hexagonal YNi6Si4 (P-6m2)
functional: r2SCAN meta-GGA
heat of formation: -0.7 eV per atom